We ran HSE06 + SOC on the interface of Ga₀.₄₃₇₅In₀.₅₆₂₅As with In₀.₁₈₇₅Al₀.₅Ga₀.₃₁₂₅P₀.₁₈₇₅Sb₀.₈₁₂₅ on a (001) InAs substrate and found that its CBO (second layer − the first layer) is 1.17 eV, its VBO (first layer − the second layer) is -0.155 eV, its calculated band gap E_g of the first layer is 0.208 eV and its calculated band gap E_g of the second layer is 1.22 eV.

We ran r²SCAN+rVV10 on a tetragonal PrOI(001)/tetragonal CuInSe₂(101) stack and found that its interface separation energy is 0.161 J m-2, its minimum distance across the interface d_min is 3.62 Å and its dipole potential step across the interface is -0.0992 eV.

We ran r²SCAN+rVV10 with HSE06 band edges on orthorhombic BaTiO₃(010) on a cubic ZnS(100) substrate and found that its VBO (film − the substrate) is -1.10 eV and its CBO (film − the substrate) is -0.986 eV.

When tetragonal MgF₂(101) on a rhombohedral GeTe(112̄0) substrate, coincidence cell 2 is calculated with r²SCAN+rVV10 with HSE06 band edges, the VBO (film − the substrate) is -5.61 eV and the CBO (film − the substrate) is 3.32 eV.

We ran r²SCAN on the (101) surface of NbW9 [P2/m] and found that its E_surf is 3.74 J m-2.

We ran r²SCAN with HSE06 band edges on AuGa₂ on top of GaP(001) (remark: this method failed a lab check: a barrier's change between two contacts on one III–V crystal; this method failed a lab check: a barrier's change between two nitrides or other such compounds on Si or Ge) and found that its φ_Bn is 1.44 eV and its φ_Bp is 0.795 eV.

When P63mc GaN(11-20) on Cm AlGa3N4(010) [wurtzite (11-20)] is calculated with r²SCAN+rVV10 with HSE06 band edges, the VBO (film − the substrate) is 0.176 eV and the CBO (film − the substrate) is -0.357 eV. Experimentally, the interface of GaN with Al0.25Ga0.75N has a conduction band offset of 0.36 eV (in size).

When Ba₃ReN₄Br [Pnma, no. 62] is calculated with r²SCAN+rVV10, the net magnetic moment μ is 0.00 μ_B/atom.